crystal, symmetry, system, method, theoretical E_g [eV], measured
IrNiSi₂, Pmc2₁, -, DFT-LDA, 0.00, -
Sn₂HfTiO₆, Amm2, -, HSE03, 2.76, -
Hf, Im-3m, -, DFT (r2SCAN), 0.00, "Hf (hcp, P63/mmc): band gap = 0 eV (a metal, no gap)"
Si2GeO6, C222, +1% biaxial strain in the (100) plane, HSE06@PBE, 6.45, -
Au₄C₃, R3̄m, -, PW91, 0.00, -
SnSi₅C₆, P3m1, uniaxial strain ∥ [11̄00]: -2%, HSE06@PBE, 1.23, -
TaNbO₅, Immm, -, hybrid DFT (HSE06), 3.18, -
Hf4AlN3, P63/mmc, +1.5% biaxial strain in the (0001) plane, DFT (PBEsol), 0.00, -
MgPd₃, Cmmm, "under uniaxial strain of -3.6% in the [001] direction, other dimensions fixed", DFT (PBE), 0.00, -
MgAl, P-6m2, -, SCAN, 0.00, "MgAl (phase not stated): band gap = 0 eV (metallic, no gap)"
MgZn₂S₃, P3m1, -, DFT (PBEsol), 2.12, -
nickel(II) selenide, P4₂/mmc, uniaxial strain ∥ [001]: +3%, r2SCAN+SOC, 0.00, -
PdMg, P4/mmm, -, DFT (PBE), 0.00, -
Nb₃CS₂, P3̄m1, -, LAK, 0.00, -
BFN, P4/mmm, -, PW91, 0.00, -
CuGaCl₄, P2/m, constrained to the CuGaBr₄ lattice, DFT (r2SCAN), 0.91, -